Formula  Space group  System  Method  Remark  Result
Ge(110) with a single hydrogen atom chemisorbed on each first-layer germanium atom  -  etch step (*Ge)(*GeH)2GeH + HF(g) + HF(g) → (*Ge)(*GeH)2GeF + HF(g) + H2(g) (HF replacing H, with a second HF as the proton's relay), periodic slab with a lateral area of 1.36 nm²  rev-vdW-DF2//r²SCAN+rVV10  not checked against measurements  co-adsorption energy of both molecules before reaction (negative if bound) -0.48 eV; reaction energy (from the separated reactants to the separated products) -0.44 eV; reaction energy (from the separated reactants to the adsorbed products, before desorption) -0.92 eV; desorption energy of both gaseous products 0.48 eV
TaNi$_{2}$TeSe  Pnma  r²SCAN geometry, b < a < c setting  r²SCAN with spin–orbit coupling + Boltzmann transport with a constant mean free path  not checked against measurements; without dispersion, so weakly bound layers or chains may lie too far apart  transverse orbital magnetoresistance Δρ/ρ (averaged over three axes, with field times mean free path at 100 T nm) 3.0 %; transverse orbital magnetoresistance Δρ/ρ (averaged over three axes, with field times mean free path at 1000 T nm) 72 %; longitudinal orbital magnetoresistance Δρ/ρ (averaged over three axes, with field times mean free path at 100 T nm) 0.90 %; longitudinal orbital magnetoresistance Δρ/ρ (averaged over three axes, with field times mean free path at 1000 T nm) 13 %
an O vacancy with added N near the interface of amorphous Al2O3 on amorphous InGaZn4O7  -  1.0 Å into the amorphous InGaZn4O7 from interface 1  HSE06 hybrid DFT  one site in one model; this method missed its lab check  isotropic N-14 hyperfine coupling of the atom with the most spin (charge state 0) 25.3 MHz
aluminum nitride AlN  -  tungsten replacing aluminum, charge +3, defect conc. 1E20 cm-3, w/o free-carrier scattering  r²SCAN + T-matrix and Boltzmann transport  this method missed its lab check on dopants that give free carriers; the defect's scattering is probably a little low  mean phonon-defect scattering rate (2 THz) 7.8 ns⁻¹; mean phonon-defect scattering rate (3 THz) 140 ns⁻¹; mean phonon-defect scattering rate (4 THz) 440 ns⁻¹; mean phonon-defect scattering rate (6 THz) 140 ns⁻¹; mean phonon-defect scattering rate (8 THz) 150 ns⁻¹; mean phonon-defect scattering rate (12 THz) 200 ns⁻¹
reaction 1/2 [RuF5]2(g) + 5/2 H2(g) → Ru(s) + 5 HF(g)  -  -  r²SCAN+rVV10//rev-vdW-DF2  this method missed its lab check, putting depositions too far uphill  electronic reaction energy -2.96 eV; reaction free energy with each gas at 1 bar (200 °C) -4.19 eV; reaction free energy with each gas at 1 bar (300 °C) -4.51 eV; reaction free energy with each gas at 1 bar (400 °C) -4.81 eV
amorphous Ga-Zn oxide (Ga:Zn = 1:5)  -  Zn atom (bonded to 4 O; 3.89 Å from the defect) (the lower in coupling of 2 such) at interstitial H (charge +1; as a hydroxyl; nearest metals Zn at 2.6 Å, Zn at 2.7 Å, Zn at 2.8 Å, Zn at 3.0 Å and Zn at 3.0 Å)  LAK on r²SCAN geometries  such values missed their lab check; a learned potential made the glass; includes a lasting rearrangement of the glass  quadrupole coupling C_Q of ⁶⁷Zn 13.4 MHz
layered hexagonal (held flat) AlN with In on 33.3% of the cation sites  -  clamped to the wurtzite phase's (0001) plane at +1% biaxial strain, one quasi-random Al32In16N48 cell  r2SCAN meta-GGA  not checked against measurements  lattice constant a 3.280 Å; lattice constant c 4.865 Å
amorphous 1:2:1 indium-gallium-zinc oxide  -  O atom (bonded to 2 In and 2 Ga; to 2 In and 1 Ga without the defect; 2.62 Å from the defect) at an O vacancy holding one H (charge -1; as H on metal; the missing O was bonded to 2 In and 1 Ga; nearest metals Ga at 1.6 Å, In at 1.9 Å, In at 2.3 Å, In at 3.2 Å and Zn at 3.3 Å)  LAK on r²SCAN geometries  such values missed their lab check; a learned potential made the glass; metals trap two of the electrons, and in HSE06 such forms are almost never as stable as charge +1  quadrupole coupling C_Q of ¹⁷O -3.56 MHz
an uncharged 180° domain wall in a CuInP2S6-type monolayer of CuInP2S6  -  started between two rows of mobile ions, two walls per 4 cells  DFT-LDA  not checked against measurements; the wall may be at a saddle, and functionals differ widely  wall energy (negative if stripes are preferred) -3.04 meV/Å; wall width (from the steepest gradient between rows) 5.2 Å; peak polar displacement between the walls as a share of the uniform layer's 1.01
amorphous 2:1:3 indium-gallium-zinc oxide  -  In atom (bonded to 5 O; 3.58 Å from the defect) at an O vacancy holding one H (charge +1; as H on metal; the missing O was bonded to 1 In, 2 Ga and 1 Zn; nearest metals Ga at 1.8 Å, Zn at 2.0 Å, Ga at 2.3 Å, In at 2.6 Å and In at 3.3 Å)  LAK on r²SCAN geometries  such values missed their lab check, which had only other elements; a learned potential made the glass  quadrupole coupling C_Q of ¹¹⁵In 173 MHz
two-atom system of uncharged Ba and Au in free space  -  b = 0 trajectory on the lowest electronic state found, as a function of relative translational energy  scalar-relativistic PBE0  not checked against measurements  distance of closest approach (at 1 eV) 2.093 Å; distance of closest approach (at 3 eV) 1.990 Å; distance of closest approach (at 10 eV) 1.792 Å; distance of closest approach (at 30 eV) 1.555 Å; distance of closest approach (at 100 eV) 1.279 Å; distance of closest approach (at 300 eV) 1.035 Å
gaseous Ni(EtCp)(OH)  -  name: (ethylcyclopentadienyl)(hydroxo)nickel  r²SCAN-D4//ωB97X-D3(BJ)  not checked against measurements; the double hybrid and the other functionals disagree  vertical electron affinity 0.58 eV; adiabatic electron affinity 0.89 eV; anion vertical detachment energy 1.49 eV
NiI$_{2}$* dissociation to NiI* + I* on the NiAl(110) surface exposing both Al and Ni  -  -  rev-vdW-DF2  -  Ni-I distance in the transition state (breaking bond) 3.15 Å; magnitude of the transition state's imaginary frequency (rigid slab) 19 cm-1; net Bader charge on the adsorbate in the transition state -1.27 e; zero-point correction to the forward barrier -0.01 eV
gas-phase reaction Hhfac → CF3CCC(CF3)O + H2O  -  Hhfac: hexafluoroacetylacetone (enol), hfac: hexafluoroacetylacetonate  RPBE//PBE0-D3(BJ)  not checked against measurements  reaction enthalpy at 298 K 177.8 kJ/mol
the gas-phase dissociative ionization e⁻ + FeH(CO) → Fe(CO)⁺ + H + 2 e⁻  -  -  r²SCAN-D4//ωB97X-D3(BJ)  not checked against measurements  thermochemical threshold energy at 0 K 10.17 eV
the aqueous reaction HF + SiF2(NH2)(N(SiH3)2) → SiF3(NH2) + SiH3(NHSiH3)  -  undissociated molecules at 1 mol/L in pure water, no explicit solvent  ωB97M-V/C-PCM//B3LYP-D4  checked against only a few measurements  Gibbs energy of reaction at 25 °C -67.3 kJ/mol
amorphous GaF$_{3}$ (a-GaF$_{3}$)  -  reaction Ga(CH3)2* + F* → Ga vacancy + GaF(CH3)2(g) at a top Ga atom (originally bonded to 5 F), lateral cell area of 1.39 nm²  rev-vdW-DF2//r²SCAN+rVV10  not checked against measurements; a state may be metastable; one site of one small amorphous model  desorption energy of the etch product 1.92 eV
W(110) (clean surface)  -  reaction benzaldehyde → C7H5O* + H* (by C-H scission), cell footprint 1.13 nm², gas pressure set to 10 Pa  transition-state theory on r²SCAN+rVV10  this method missed its lab check on sticking probabilities; a lower path may exist  Arrhenius activation energy of the reaction from the adsorbed state (250 °C) 0.56 eV; log10 of the prefactor of the reaction from the adsorbed state in s⁻¹ (250 °C) 13.2; log10 of the rate constant of the reaction from the adsorbed state in s⁻¹ (250 °C) 7.9; log10 of the reverse rate constant in s⁻¹ (250 °C) 3.0; log10 of the reaction probability per collision (250 °C) 0.0
a-In-Ga-O (cation ratio In:Ga = 1:1)  -  O atom (bonded to 2 In and 1 Ga; 3.41 Å from the defect) at an O vacancy holding one H (charge -1; as H on metal; the missing O was bonded to 1 In and 2 Ga; nearest metals In at 1.5 Å, Ga at 1.7 Å, Ga at 2.7 Å, Ga at 3.5 Å and In at 3.7 Å)  r2SCAN meta-GGA  such values missed their lab check; a learned potential made the glass; metals trap two of the electrons, and in HSE06 such forms are almost never as stable as charge +1  quadrupole coupling C_Q of ¹⁷O 5.42 MHz; field-gradient asymmetry η 0.43
interface between Ti-terminated rocksalt TiN(111) and fcc Ir(111)  -  from bottom to top, interface supercell of 13:16 surface cells, strain no more than 0.4%, close-packed rows 14° off those of the crystal before  LAK + Landauer transport  the same calculation in r2SCAN missed its lab check on sharp joins of pure metals; an idealized interface  specific resistance 0.877 fΩ m²; mean electron reflection probability (incident from the lower TiN) 50.5 %; mean electron reflection probability (incident from the upper Ir) 64.6 %; Landauer conductance per area 0.6564 ×10¹⁵ S/m²
non-crystalline InGaZnO$_{4}$ formed by cooling at 270 kelvin per picosecond  -  O atom (bonded to 4 Zn; 3.56 Å from the defect) at interstitial H (charge +1; as a hydroxyl; nearest metals Ga at 2.5 Å, Ga at 2.6 Å, Ga at 2.7 Å, In at 2.8 Å and Zn at 2.8 Å)  HSE06 on r²SCAN geometries  such values missed their lab check; a learned potential made the glass  quadrupole coupling C_Q of ¹⁷O -0.81 MHz
Mo(cyclo[CCHCHCHCHCH])(C6H6) adsorbed on Mo(110) precovered with 11.4 O per nm²  -  1.75 nm² cell  RPBE//rev-vdW-DF2  the same calculation in rev-vdW-DF2 missed its lab check on clean surfaces; the layer rearranges into a higher form than its reference, and a lower one may exist; the layer has a lower arrangement that the search missed; it binds differently on the clean surface  change in adsorption energy from the clean surface (positive if weaker) 2.07 eV
splitting of surface-bound SiHCl into surface-bound SiCl and one hydrogen adatom on the nickel/silicon-terminated (010) face of NiSi (b the shortest axis, c the longest)  -  -  r²SCAN+rVV10//rev-vdW-DF2  not checked against measurements  reaction energy (each species adsorbed separately) -0.26 eV
gas-phase reaction CoCp(chd) + NH3 → Co(NH2)(chd) + CpH  -  chd: 1,3-cyclohexadiene  transition-state theory on CCSD(T)//PBE0-D3(BJ)  not checked against measurements; the saddle lies below the separated products; a ground state's spin is unsure; a large T1 diagnostic; the products need a change of spin; the barrier from the reactants' complex may be much higher  log10 of the rate per molecule in s⁻¹ under 100 Pa of the co-reactant (200 °C) -21.1; log10 of the rate per molecule in s⁻¹ under 100 Pa of the co-reactant (300 °C) -16.9; log10 of the rate per molecule in s⁻¹ under 100 Pa of the co-reactant (400 °C) -14.0